Computed values

## Ru(0001)-p(2×2)-O (θ = 1/4, hcp sites), C atom (bonded to 2 H, C and S) of intact adsorbed BuSH, 0.99 nm⁻² coverage
RPBE ΔSCF on r2SCAN+rVV10 geometries results
remark: its lab check passed, but had no case like this
EB(C 1s) (EF = 0, calibrated to one experimental line): 284.89 eV

## clean TiN(100), C atom (bonded to H, O and C, and to Ti of the surface) of intact adsorbed benzaldehyde, 0.86 nm⁻² coverage
PBEsol ΔSCF on r2SCAN+rVV10 geometries results
remark: its lab check passed, but had no case like this
EB(C 1s) (EF = 0, calibrated to one experimental line): 285.31 eV

## amorphous HfO2 with 6.7 OH per nm², C atom (bonded to 3 H and C) of intact adsorbed EtI, coverage 0.84 per nm²
HSE06 ΔSCF on r2SCAN+rVV10 geometries results
remark: its lab check passed, but had no case like this; one small patch, and a learned potential made the glass
carbon 1s ionisation energy referred to the adsorbate-free surface's vacuum level after calibration against a single measured line: 289.92 eV

## amorphous SiO₂ bearing 4.1 OH groups per square nanometer, C atom (in a molecule with no bond to the surface; bonded to 2 C and Si) of intact adsorbed SiPh(OMe)3, 0.69 nm⁻² coverage
r2SCAN ΔSCF on r2SCAN+rVV10 geometries results
remark: its lab check passed, but had no case like this; one small patch, and a learned potential made the glass; the surface is metastable, as it has a lower form
carbon 1s ionisation energy referred to the adsorbate-free surface's vacuum level after calibration against a single measured line: 289.42 eV